| crystal | space group | functional | reflectance (λ = 450 nm) [%] | reflectance (λ = 550 nm) [%] | reflectance (λ = 633 nm) [%] | reflectance (λ = 650 nm) [%] |
|---|---|---|---|---|---|---|
| Y2Pt4Zn3Al | P-4m2 | r2SCAN | 43 | 60 | 66 | 67 |